Simulation summary

An ordered monolayer of the alkyne C10H18 (R-C≡CH → RCC* + ½ H2, R = octyl) on unmodified gold (111) (3.92 molecules/nm², 2 per cell) was studied in rev-vdW-DF2 (remark: without the herringbone reconstruction), where its number of gauche bonds in the tails equals 0 per cell, its mean number of bonds to the surface equals 3 per molecule and its mean bond length from the molecule's C to the surface's Au equals 2.28 Å.
An ordered monolayer of the amine C12H27N (R-NH2 → RNH2*, R = dodecyl) on unmodified tungsten (110) (4.72 molecules/nm², 1 per cell) was studied in rev-vdW-DF2, where its number of gauche bonds in the tails equals 0 per cell, its mean number of bonds to the surface equals 1 per molecule and its bond length from the molecule's N to the surface's W equals 2.32 Å.